| crystal | space group | method | remark | calculated band gap [eV] | lab value |
|---|---|---|---|---|---|
| K2NpIr3O12 | R-3m | DFT-r2SCAN | - | 0.00 | - |
| K2NaLuF6 | Fm-3m | DFT-HSE06 | - | 8.39 | - |
| PbEuI4 | C2/m | DFT-HSE06 | - | 2.57 | - |
| BaAgCuSe2 | Cmme | DFT-HSE06 | - | 1.85 | - |
| Sr2(OH)2IBr | Cm | DFT-HSE06 | - | 5.11 | - |
| Zn(IO3)2·2H2O | P-1 | r2SCAN+rVV10 | - | 3.72 | - |
| Ca2MnGaSe5 | Cmc21 | DFT-HSE06 | - | 0.00 | - |
| PuC10O2N2H10Cl4 | P-1 | DFT-HSE06 | - | 3.06 | - |
| Ta3SBr6Cl | P3m1 | DFT-HSE06 | - | 1.59 | - |
| CaCd2O3 | P-3m1 | DFT-HSE06 | - | 2.33 | - |
| C14H16S4 | P-1 | DFT-HSE06 | - | 3.08 | - |
| Mg14CrAl | P-6m2 | DFT-r2SCAN | - | 0.00 | - |
| Ba6BiSe4 | Cmcm | DFT-HSE06 | - | 0.07 | - |
| KLi3PbO4 | P-1 | GW (G₀W₀@r2SCAN) | - | 3.75 | - |
| Y3AuAl3Sn2 | P-62m | DFT-r2SCAN | - | 0.00 | - |
| La8Co2Ir | C2/m | DFT-r2SCAN | - | 0.00 | - |
| Cs3Rb2AgCl6 | C2/m | DFT-HSE06 | - | 4.70 | - |
| RbSb | P2_1/c | r2SCAN+rVV10 | - | 0.90 | RbSb (P212121): band gap 0.88 eV |
| In2NpCl4F2 | C2/m | DFT-HSE06 | - | 2.60 | - |
| AgCrHfS4 | Imma | DFT-HSE06 | - | 1.62 | - |
| Ba2Sr3CaTe6 | C2/m | DFT-HSE06 | - | 2.32 | - |
| Sr2AgAu3Al4 | P-4m2 | DFT-r2SCAN | - | 0.00 | - |
| Ti12PdIn3 | P4/mmm | DFT-r2SCAN | - | 0.00 | - |
| TlHoGeCl6 | P312 | DFT-HSE06 | 4f levels left out | 4.57 | - |